{"formula": "CsLiHfSe3", "sg": "P21/m", "xc": "r2SCAN+rVV10", "closest Li–Se contact distance [Å]": 2.48, "closest Hf–Se contact distance [Å]": 2.58, "closest Cs–Se contact distance [Å]": 3.56}
{"formula": "NaB₃H₈ (sodium octahydrotriborate)", "sg": "Pmn2₁, No. 31", "xc": "r2SCAN+rVV10 shifted to the HSE06 gap", "direct absorption edge (α = 1 μm⁻¹) [eV]": 7.18, "computed absorption edge offset above Eg [eV]": 0.24, "direct absorption edge (α = 10 μm⁻¹) [eV]": 7.60, "absorption coefficient at 589 nm from direct transitions [per μm]": 0.00, "η_max of an ideal 0.5 μm thick solar cell (direct transitions only) [%]": 0.0}
{"formula": "MgPtAsO6", "sg": "P-31c", "xc": "HSE06", "computed energy gap [eV]": 0.00}
{"formula": "TlMnAlF₆ (thallium manganese aluminum fluoride)", "sg": "P312, No. 149", "xc": "r2SCAN+U", "saturation magnetisation μ_0M_s [T]": 0.40}
{"formula": "K₃SmTb₂O₆ (potassium samarium terbium oxide)", "sg": "C2/m, No. 12", "xc": "r2SCAN", "remark": "4f levels left out", "computed minimum direct energy gap [eV]": 4.46}
{"formula": "Cs₂MgH₄ (cesium magnesium hydride)", "sg": "Pnma, No. 62", "xc": "r2SCAN", "closest Mg–H contact distance [Å]": 1.84, "closest Cs–H contact distance [Å]": 3.06}
{"formula": "Ta₂NbB₆ (tantalum niobium boride)", "sg": "P6/mmm, No. 191", "xc": "r2SCAN", "mean atoms-in-molecules (AIM) basin volume for Ta [Å^3]": 11.4, "mean atoms-in-molecules (AIM) basin volume for Nb [Å^3]": 11.3, "mean atoms-in-molecules (AIM) basin volume for B [Å^3]": 8.0}
{"formula": "Ac(SeO4)Cl", "sg": "C2/m", "xc": "HSE06", "computed energy gap [eV]": 4.94}